Within HSE, MnNa4O4 (space group P-1) is found to have a theoretical bandgap energy of 2.38 eV.